Simulation summary

Mn₄Fe₃Al₂ intermetallic [P1̄, no. 2] / r2SCAN / density: 6.13 g/cm3 / energy relative to competing phases: 89 meV per atom / energy of cohesion: 3.87 eV atom⁻¹ / total DOS at the Fermi energy: 0.57 per eV per atom
LuSc(BO3)2 [R-3] / r2SCAN / density: 5.28 g/cm3 / energy relative to competing phases: 4 meV per atom / energy of cohesion: 7.08 eV atom⁻¹
24R-silicon carbide / r2SCAN+rVV10 / density: 3.23 g/cm3 / energy relative to competing phases: -324 meV per atom / energy of cohesion: 6.59 eV atom⁻¹ [experimental value: SiC (phase not stated): density 3.21 g/cm³ (300 K); SiC (β (cubic), F-43m): cohesive energy 6.34 eV per atom]
K2ZnSiO4 [Pca21] / r2SCAN / density: 3.41 g/cm3 / energy relative to competing phases: -29 meV per atom / energy of cohesion: 4.74 eV atom⁻¹
CuMg3Cr8F48 [P-1] / r2SCAN+U+rVV10 / density: 3.47 g/cm3 / energy relative to competing phases: 12 meV per atom
chalcopyrite InGaP2 [I-42d] / r2SCAN / density: 4.48 g/cm3 / energy relative to competing phases: 12 meV per atom / energy of cohesion: 3.44 eV atom⁻¹
Co₃Al₂B₂ (cobalt aluminum boride) [Cmmm, no. 65], non-spin-polarized / r2SCAN / density: 6.25 g/cm3 / energy of cohesion: 5.14 eV atom⁻¹ / total DOS at the Fermi energy: 0.59 per eV per atom
Fe₃Al₂B₂ (iron aluminum boride) [Cmmm, no. 65], non-spin-polarized / r2SCAN / density: 6.07 g/cm3 / energy of cohesion: 4.97 eV atom⁻¹ / total DOS at the Fermi energy: 0.76 per eV per atom
ThCr2Si2-type Co₂LaP₂ [I4/mmm, no. 139] / r2SCAN / density: 6.64 g/cm3 / energy relative to competing phases: -8 meV per atom / energy of cohesion: 5.04 eV atom⁻¹ / total DOS at the Fermi energy: 0.49 per eV per atom
Sr2InNbO6 [I4/m] / r2SCAN / density: 5.92 g/cm3 / energy of cohesion: 5.84 eV atom⁻¹
Sr2Sc2O5 [C2/m] / r2SCAN / density: 4.32 g/cm3 / energy relative to competing phases: 92 meV per atom / energy of cohesion: 6.27 eV atom⁻¹
sigma-PtNb₂ / r2SCAN / density: 12.41 g/cm3 / energy relative to competing phases: 4 meV per atom / energy of cohesion: 6.69 eV atom⁻¹ / total DOS at the Fermi energy: 0.93 per eV per atom
Ca₇PdSn₁₆O₃₂ (calcium palladium tin oxide) [Cm, no. 8] / r2SCAN / density: 5.45 g/cm3 / energy relative to competing phases: 157 meV per atom / energy of cohesion: 4.86 eV atom⁻¹
KTh₂V₃O₁₂ (potassium thorium vanadium oxide) [C2/c, no. 15] / r2SCAN+U / density: 5.35 g/cm3 / energy relative to competing phases: -30 meV per atom
MgHgSn2P4 [I-4] / r2SCAN / density: 4.83 g/cm3 / energy relative to competing phases: 36 meV per atom / energy of cohesion: 2.99 eV atom⁻¹
Y24ZnTa8N32 [Fmmm], no spin / r2SCAN / density: 7.78 g/cm3 / energy of cohesion: 6.50 eV atom⁻¹ / total DOS at the Fermi energy: 0.202 per eV per atom
Sc₆ZnTe₂ (scandium zinc telluride) [P6̄2m, no. 189] / r2SCAN / density: 4.88 g/cm3 / energy relative to competing phases: 12 meV per atom / energy of cohesion: 4.06 eV atom⁻¹ / total DOS at the Fermi energy: 0.98 per eV per atom
ordered Sr₁.₇₅Ca₀.₂₅MnFeO₆ [R3m, no. 160] / r2SCAN+U / density: 5.49 g/cm3 / energy relative to competing phases: 27 meV per atom / total DOS at the Fermi energy: 0.19 per eV per atom
Zr₃B₄ (zirconium boride) [Immm, no. 71] / r2SCAN / density: 6.20 g/cm3 / energy relative to competing phases: 38 meV per atom / energy of cohesion: 6.85 eV atom⁻¹ / total DOS at the Fermi energy: 0.41 per eV per atom
CsBaNbSe₄ (cesium barium niobium selenide) [P2₁/m, no. 11] / r2SCAN+rVV10 / density: 4.62 g/cm3 / energy relative to competing phases: -27 meV per atom / energy of cohesion: 4.49 eV atom⁻¹
La₃₁Sb (lanthanum antimonide) [Pm3̄m, no. 221] / r2SCAN / density: 6.37 g/cm3 / energy of cohesion: 3.95 eV atom⁻¹ / total DOS at the Fermi energy: 1.68 per eV per atom
BaCu₈P₄ (barium copper phosphide) [I4/m, no. 87] / r2SCAN / density: 6.48 g/cm3 / energy relative to competing phases: -33 meV per atom / energy of cohesion: 3.95 eV atom⁻¹ / total DOS at the Fermi energy: 0.29 per eV per atom
Ru2VSi [Fm-3m] / r2SCAN / density: 9.11 g/cm3 / energy relative to competing phases: -76 meV per atom / energy of cohesion: 6.13 eV atom⁻¹ / total DOS at the Fermi energy: 0.51 per eV per atom
orthorhombic calcium zirconate [Pnma, no. 62] / r2SCAN+rVV10 / density: 4.65 g/cm3 / energy relative to competing phases: -20 meV per atom / energy of cohesion: 7.00 eV atom⁻¹ [experimental value: density 4.621 g/cm³ (perovskite type, X-ray cell volume)]